Calculated properties

strontium nitride chloride (Sr₂NCl) (R3̄m); DFT (r2SCAN); elastic modulus c11: 103 GPa; elastic modulus c12: 31.6 GPa; elastic modulus c13: 28.9 GPa; elastic modulus c33: 94.0 GPa; elastic modulus c44: 30.8 GPa; elastic modulus c14: 6.7 GPa
Tutton's salt Cs₂Fe(SO₄)₂·6H₂O; r²SCAN+U; elastic modulus c44: 8.2 GPa; elastic modulus c55: 12.9 GPa; elastic modulus c66: 5.3 GPa; elastic modulus c15: -6.6 GPa; elastic modulus c25: 0.8 GPa; elastic modulus c35: -4.3 GPa